With DFT-PBE, we obtain for Sr5Si3 (Fmmm) an a of 11.41 Å, a cell parameter along the b axis of 11.41 Å and a c-axis length of 15.89 Å.
With PBE+D3(BJ), we obtain for WMoSe2Te2 (Pm) an electron band mass of 0.55 mₑ.